PET-OMAD-S+D3(BJ) (machine-learned potential) predicts that P substituting for S in WS2 (P63/mmc) (1 in 16) has an energy of substitution of 1.54 eV.
RPBE gives substitutional S on the N site (site 1 of 2) in rhombohedral Nb2Li16N8O (R-3) (sublattice concentration 1/8) (remark: doubtful: it includes the strain energy of another functional's geometry) an energy of substitution of 0.59 eV.
optB88-vdW predicts that substitutional In on the Sn site in orthorhombic SnBa2O4 (Pbam) (sublattice concentration 1/4) (remark: doubtful: it includes the strain energy of another functional's geometry) has an energy of substitution of 1.62 eV.
SevenNet-l3i5 (machine-learned potential) predicts that substitutional Sn on the Al site (site 1 of 2) in beta-AlF3 (sublattice concentration 1/6) has an energy of substitution of 6.00 eV.